At the r2SCAN level, Sb on a Si site at the Si-terminated CoSi₂(111)/bcc Ta(110) coincidence interface (most stable site, one solute atom per 1.22 nm², matched at 5:8 surface cells, rotated by 24.7°, Ta strained by 0.5% and -1.5%) (remark: an idealized interface, with no sites tried inside the Ta) shows a shortest Sb-Co distance from the solute of 2.36 angstrom, a shortest Sb-Ta distance from the solute of 2.64 angstrom, a shortest Sb-Si distance from the solute of 2.72 angstrom, a Sb solute charge from Bader analysis of -0.31 e and a site volume of the Sb solute from Voronoi tessellation of 15.3 Å³.